Computed values

gallium antimonide GaSb (space group F4̄3m), Zn_Ga at the Sb core of the 90° Shockley partial dislocation, Burgers vector 1/6⟨112⟩, line along ⟨110⟩, glide plane (111), core structure: glide set, with the double-period reconstruction, one defect per 17.3 Å of line / r2SCAN meta-GGA / dNN(Zn), bulk, q = -1: 2.62 Å / Löwdin partial charge of Zn in the bulk for the -1 charge state: 1.17 e
gallium phosphide GaP (space group F4̄3m), substitutional Zn on the Ga site at the P core of the Lomer edge dislocation, Burgers vector 1/2⟨110⟩, line along ⟨110⟩, glide plane (001), core structure: 5/7 ring, one defect per 15.4 Å of line / r2SCAN meta-GGA (remark: the crystal between the cell's cores is strongly sheared) / dNN(Zn), bulk, q = -1: 2.35 Å / Löwdin partial charge of Zn in the bulk for the -1 charge state: 1.29 e